B-for-Si substitution at the CSL interface of B20 CoSi(001) and TiN(111) (N-terminated), minimum-energy site, areal solute density 1/1.15 nm⁻², commensurate 6:15 surface cells, θ = 0°, ε(TiN) = 1.5%, -2.4% by r2SCAN meta-GGA (remark: an idealized interface, with no sites tried inside the TiN; r2SCAN probably overstates its magnetism; may not be fully relaxed; the host has moments that may be an artifact; the interface was relaxed in a higher electronic state) → shortest B-N distance from the solute 1.38 Å, Bader charge of the B solute 0.58 e, Voronoi volume of the B solute 10.5 Å³